GeBi2Te4, atomically thin sheet, +1% biaxial strain in its plane by PET-OMat-S (machine-learned potential) => elastic strain energy 1.060 meV per atom, average in-plane stress σ_2D (+ tensile, − compressive) 0.724 N/m
FeIr3 (Pm-3m) by vdW-DF-cx (remark: not the ground state; doubtful) => average band velocity magnitude at E_F 2.871 10⁵ m/s